1. AuCu3-type YIn3 (Pm-3m): GGA-PBE mean Fermi velocity 6.579 10⁵ m/s
2. tin antimonide (SnSb) (No. 225), lattice parameters set to SnAs values: PBE+rVV10L mean Fermi velocity 15.53 10⁵ m/s, Drude plasma energy (mean over directions) 9.614 eV, resistivity times mean free path, ρλ (mean over directions) 8.587 10⁻¹⁶ Ω m²
3. Pd2CuIn (No. 187), lattice parameters set to Ag2CuIn values: GGA-PBEsol mean Fermi velocity 5.859 10⁵ m/s, Drude plasma energy (mean over directions) 5.578 eV, Drude plasma energy (in the basal plane) 5.480 eV, Drude plasma energy (along c) 5.768 eV, resistivity times mean free path, ρλ (mean over directions) 10.94 10⁻¹⁶ Ω m², resistivity times mean free path, ρλ (in the basal plane) 10.54 10⁻¹⁶ Ω m²
4. 4H-silver (No. 194), initial structure: P63/mmc: r2SCAN meta-GGA (remark: doubtful) mean Fermi velocity 14.17 10⁵ m/s, energy relative to the fcc structure -3.22 meV/atom
5. L12 Ni3Ge (Pm-3m), +1.6% uniaxial strain along [111]: DFT-LDA mean Fermi velocity 1.631 10⁵ m/s
6. cubic ReO3 (Pm-3m), -1.5% uniaxial strain along [110]: GGA-PBE mean Fermi velocity 8.722 10⁵ m/s
7. NaCl-type zinc selenide: r²SCAN+rVV10 mean Fermi velocity 4.576 10⁵ m/s
8. Ag2CuAl (I-4m2): GGA-PBEsol (remark: doubtful) mean Fermi velocity 10.04 10⁵ m/s
9. RuCu2Al (No. 164), lattice parameters set to AgCu2Al values: r2SCAN meta-GGA (remark: doubtful) mean Fermi velocity 3.020 10⁵ m/s
10. D022 vanadium trialuminide (No. 139): r2SCAN meta-GGA mean Fermi velocity 2.249 10⁵ m/s
11. B2 IrAl (No. 221): GGA-PBE mean Fermi velocity 3.855 10⁵ m/s, shear modulus (Hill average) 89.72 GPa, Young's modulus (Hill average) 238.2 GPa, elastic constant C11 302.0 GPa, elastic constant C12 194.2 GPa, elastic constant C44 126.2 GPa
12. hcp magnesium: r²SCAN+D3(BJ) (remark: doubtful) mean Fermi velocity 9.171 10⁵ m/s
13. Sn2CuIn (No. 187): GGA-PBEsol (remark: doubtful) mean Fermi velocity 10.62 10⁵ m/s
14. NiAs-type SnCu: r2SCAN meta-GGA (remark: doubtful) mean Fermi velocity 9.201 10⁵ m/s
15. AgAl (No. 164): r2SCAN meta-GGA mean Fermi velocity 8.705 10⁵ m/s
16. L12 PdCu3 (Pm-3m), +1.6% biaxial strain in the (001) plane, other dimensions held: WC (remark: doubtful) mean Fermi velocity 6.825 10⁵ m/s
17. HfAu2Zn (Fm-3m): r2SCAN meta-GGA (remark: doubtful) mean Fermi velocity 7.689 10⁵ m/s
18. ZrS (P4/nmm), +2.25% shear strain between [100] and [001]: DFT-LDA (remark: doubtful) mean Fermi velocity 5.036 10⁵ m/s
19. RhTe (P63/mmc): GGA-PBE (remark: doubtful) mean Fermi velocity 4.381 10⁵ m/s
20. Ru3Mo (No. 221): AM05 (remark: doubtful) mean Fermi velocity 5.126 10⁵ m/s
21. TiAg (P4/nmm), on the lattice of TiCd: vdW-DF-C09 (remark: doubtful) mean Fermi velocity 2.422 10⁵ m/s
22. Ti2AlCu (No. 99), lattice parameters set to Ti2RuCu values: GGA-PBE mean Fermi velocity 2.523 10⁵ m/s
23. TaMo (No. 221), lattice parameters set to WMo values: MS2 (remark: doubtful) mean Fermi velocity 8.944 10⁵ m/s
24. CsCl-type TiOs, lattice parameters set to TiMo values: r2SCAN meta-GGA (remark: doubtful) mean Fermi velocity 5.698 10⁵ m/s